First-principles data

Ce2TiO6 [P-3m1] by MACE-MPA-0 (machine-learned potential) => G_Hill 66.26 GPa, E_VRH 178.2 GPa, elastic tensor component C11 272.1 GPa, elastic tensor component C12 143.2 GPa, elastic tensor component C13 161.3 GPa, elastic tensor component C33 240.3 GPa
TiPd2Ag4 [C2/m] by PET-MAD-S 1.6 (machine-learned potential) => G_Hill 39.92 GPa, E_VRH 107.2 GPa, νH 0.343, polycrystalline longitudinal elastic wave velocity vl 4.082 km s⁻¹, polycrystalline shear wave velocity 1.995 km s⁻¹, elastic Debye temperature θD 262.7 K
Co-Pt-Ni compound CoPt3Ni3 [Imm2] by PET-OMat-S (machine-learned potential) => G_Hill 82.63 GPa, E_VRH 218.8 GPa, νH 0.324, polycrystalline longitudinal elastic wave velocity vl 4.616 km s⁻¹, polycrystalline shear wave velocity 2.355 km s⁻¹, elastic Debye temperature θD 333.6 K
beryllium mercury copper telluride BeHgCuTe3 [Imm2] by PET-OMat-S (machine-learned potential) => G_Hill 16.21 GPa, E_VRH 43.52 GPa, νH 0.343, polycrystalline longitudinal elastic wave velocity vl 3.208 km s⁻¹, polycrystalline shear wave velocity 1.570 km s⁻¹, elastic Debye temperature θD 173.7 K
InTaP2O8 [C2/m] by SevenNet-0 (machine-learned potential) => G_Hill 17.99 GPa, E_VRH 45.36 GPa, νH 0.261, polycrystalline longitudinal elastic wave velocity vl 3.697 km s⁻¹, polycrystalline shear wave velocity 2.103 km s⁻¹, elastic Debye temperature θD 273.3 K
HgCdSTe [R3m] by optB88-vdW => G_Hill 10.49 GPa, E_VRH 28.99 GPa, elastic tensor component C11 59.25 GPa, elastic tensor component C12 31.89 GPa, elastic tensor component C13 29.40 GPa, elastic tensor component C33 66.84 GPa
hafnium rhodium silver silicide HfRh4Ag2Si [P4/mmm], using the HfRh4Zn2Si cell parameters by MACE-MPA-0 (machine-learned potential) => G_Hill 67.26 GPa, E_VRH 187.0 GPa, elastic tensor component C11 370.5 GPa, elastic tensor component C12 206.7 GPa, elastic tensor component C13 270.4 GPa, elastic tensor component C33 323.6 GPa
Hg2SiSe4 [I-42m] by MACE-MPA-0 (machine-learned potential) => G_Hill 8.02 GPa, E_VRH 21.85 GPa, elastic tensor component C11 28.34 GPa, elastic tensor component C12 24.45 GPa, elastic tensor component C13 24.39 GPa, elastic tensor component C33 36.01 GPa